## MnSiN2 (space group Pna21), (010) surface, ending in N over MnSi, from the bulk band edges
r²SCAN results
valence band maximum below the vacuum level: 4.82 eV

## SrMg9Al2 (space group I41/amd), (101) surface, ending in Sr over 2 Mg and, on the other side, ending in 2 Mg over 2 Mg and 3 Mg
r²SCAN results
average surface formation energy: 0.73 J/m²
isotropic part of the mean tensile surface stress: 0.9 N/m

## vanadium carbide (V₈C₇) (space group P4₃32), neutral missing vanadium atom (Va_V), site 24e at 0.11 0.13 0.88, V-rich
r²SCAN results
unrelaxed defect formation energy: 4.76 eV
total moment difference (final − initial): 0.0 Bohr magnetons

## zirconium iron germanide (Zr₂Fe₃Ge) (space group P6₃/mmc), (0001) surface plane, terminated by a half-occupied layer of Ge over Zr
r²SCAN results
work function Φ: 3.64 eV

## strontium manganese antimonide (SrMnSb₂) (space group P4/nmm), (001) surface plane, terminated by Sr over Sb and, on the other side, terminated by 2 Sb over Sr
r2SCAN+rVV10 results
average surface formation energy: 1.14 J/m²
isotropic part of the mean tensile surface stress: 1.0 N/m

## alpha-quartz GeO2 (space group P3121), F on O's site
HSE06 results
(+1/-1) charge transition level above the VBM: 4.16 eV
(+1/-1) charge transition level below the CBM: 1.43 eV

## barium aluminum oxide (BaAl₄O₇) (space group Pmn2₁), substitutional potassium impurity at the barium site (K_Ba)
r2SCAN with HSE06 band edges results
remark: further charges may be stable
number of singly occupied orbitals in the 0 charge state: 1
number of singly occupied orbitals in the -1 charge state: 0.00

## Cr₁.₂₅V₃.₇₅Si₃ (space group I4/mcm), statistically disordered mixed crystal
r²SCAN results
V/N: 12.7 Å³/atom